DFT results

With DFT-r2SCAN, we obtain for α-gallium germanium telluride a high-frequency dielectric constant of 10.51.
With r2SCAN with spin-orbit coupling, we obtain for trigonal cesium thallium telluride (CsTl3Te2) (P3m1) a r2SCAN spin splitting at the conduction band minimum of 0.000 meV, a fraction of the valence-band-edge spin texture along a single axis (r2SCAN) of 50 %, a VBM spin splitting (r2SCAN) of 64 meV, a r²SCAN conduction-band-edge Rashba constant of 0.02 eV Å and a Rashba parameter at the VBM (r2SCAN) of 1.15 eV Å.
Calculations on Zr2PCl2 (R-3m) with r2SCAN+rVV10 yield a net spin moment of 0.00 μ_B/atom.
With r2SCAN+rVV10, we obtain for monoclinic RbSb2Te4Tl (C2) a mean atomic volume of 39.2 Å3/atom.
With r2SCAN+rVV10, we obtain for tetragonal intermetallic BaMgBi2 (I4/mmm) a net spin moment of 0.00 μ_B/atom.
With phonons alone in r2SCAN, at 300 K, we obtain for orthorhombic hafnium titanium technetium boride (HfTiTcB2) (Pmc21) an electronic mean free path ℓ at T = 300 K calculated with r²SCAN of 16.8 nm.
Calculations on NH4Cl3 (Pnma) with optB86b-vdW yield a net spin moment of 0.00 μ_B/atom.
Calculations on VCoB3 (Cmcm) with DFT-r2SCAN yield a net spin moment of 0.00 μ_B/atom.
With DFT-r2SCAN, we obtain for orthorhombic manganese beryllium boride (Mn4BeB4) (Immm) a largest site-resolved magnetic moment of 2.50 μ_B, a μ_0M_s of 1.39 T, a spin polarization ratio at the Fermi energy (absolute value) of 26 % and a FM stabilisation energy against the most favourable competing order of 13 meV per magnetic atom.
Calculations on orthorhombic AcLaO2Te (Cmcm) with DFT-r2SCAN yield a high-frequency dielectric constant ε∞ (r2SCAN) of 5.86.
With r2SCAN with independent particles and HSE06's gap, we obtain for rhombohedral tin niobate (SnNb2O6) (R3) an ε∞ (IPA) of 5.23, an Abbe coefficient of 18.0 and an optical absorption coefficient α at 589 nm of 0.00 per μm.
With r2SCAN+rVV10, we obtain for rhombohedral ordered W0.5Mo0.5O3 (R3) a net spin moment of 0.00 μ_B/atom.